Calculated properties

trigonal Ge2Al2S5 in No. 164 | rVV10 | ΔHf: -0.77 eV per atom
tetragonal As2S2Te in No. 109 | PBE | ΔHf: 0.15 eV per atom
orthorhombic NiPtSi2 in No. 26 | PBE | ΔHf: -0.59 eV per atom
monoclinic Ti3SrBa2O9 in No. 8 | r2SCAN | ΔHf: -3.46 eV per atom
Hf2ZrGeO8 in P-42m | PBE | ΔHf: -3.05 eV per atom
tetragonal Co2RuNb in No. 123 | r2SCAN (remark: doubtful: it includes the strain energy of another functional's geometry) | ΔHf: -0.05 eV per atom
monoclinic ordered Na0.5Li0.5Ge in No. 15 | LDA (remark: doubtful: it includes the strain energy of another functional's geometry) | ΔHf: 0.08 eV per atom
antiperovskite CdCNi3 | r2SCAN+rVV10 (remark: doubtful: it includes the strain energy of another functional's geometry) | ΔHf: 0.00 eV per atom
orthorhombic AlCuF4 in No. 65 | SevenNet-l3i5 (machine-learned potential) | ΔHf: -2.62 eV per atom
TaNb3Co8 in R3m | SevenNet-l3i5 (machine-learned potential) | ΔHf: -0.20 eV per atom
trigonal Cu3LiSi2 in No. 164 | PET-MAD-S 1.6 (machine-learned potential) | ΔHf: 0.17 eV per atom
cubic Hf4C3N in No. 221 | PBE | ΔHf: -1.26 eV per atom
Ga3Al3N3As2P in P31m | PBEsol | ΔHf: -0.31 eV per atom
orthorhombic ordered W0.75Mo0.25Ge0.25Si1.75 in No. 44 | r2SCAN (remark: doubtful: it includes the strain energy of another functional's geometry) | ΔHf: -0.28 eV per atom
tetragonal CuNiPtMo9 in No. 99 | MACE-MPA-0 (machine-learned potential) | ΔHf: 0.06 eV per atom
Sr2ScTaO6 in P4/mmm | r2SCAN | ΔHf: -3.46 eV per atom
rhombohedral ordered In0.75Al0.25P0.5As0.5 in No. 160 | PBEsol | ΔHf: -0.24 eV per atom
hexagonal zinc germanium dinitride in No. 187 | vdW-DF-cx | ΔHf: 0.51 eV per atom
ScBN2 in Cm | r2SCAN (remark: doubtful: it includes the strain energy of another functional's geometry) | ΔHf: -1.19 eV per atom
monoclinic VHf2C3 in No. 11 | r2SCAN | ΔHf: -0.89 eV per atom
rhombohedral ZnRb2SeSO6 in No. 166 | PBE | ΔHf: -1.33 eV per atom
tetragonal tungsten digermanide in No. 139 | MACE-MPA-0 (machine-learned potential) | ΔHf: 0.04 eV per atom
trigonal ordered GeS1.4Se0.6 in No. 156 | r2SCAN+D3(BJ) (remark: doubtful: it includes the strain energy of another functional's geometry) | ΔHf: -0.28 eV per atom
rhombohedral Fe2BiScO6 in No. 146, spins ferromagnetic | LDA | ΔHf: -2.07 eV per atom